Calculated properties

At the PBEsol on HSE06 geometries level, a Mo atom occupying an In lattice site in bixbyite In2O3 (charge +2, spin 1/2, on the In site with 6 O at a mean 2.19 Å, about C2 symmetry, nucleus: In with 6 O at 2.11 to 2.29 Å, 3.39 Å from the atom with the most spin, mean of 2 alike) shows a ¹¹⁵In nuclear quadrupole coupling constant of 128 MHz and a net spin within the atom's Voronoi cell of 0.016 electrons.